First-principles data

crystal; case; theory; remark; initial-state In 1s binding-energy shift (relative to its element's mean in the defect-free film) [eV]; initial-state In 1s binding-energy shift (relative to the same atom without the defect) [eV]
amorphous InGaZnO4 quenched at 270 K/ps; "In atom (bonded to 6 O; 3.24 Å from the defect) at an O vacancy (charge +2; the missing O was bonded to 3 In; nearest metals In at 2.3 Å, In at 2.5 Å, In at 2.7 Å, In at 3.2 Å and Ga at 3.5 Å)"; DFT (r2SCAN); "not checked against measurements; a learned potential made the glass; without the cell's charged background, about 0.2 eV higher per unit of positive charge; with the core hole its sign may differ"; -0.50; -0.45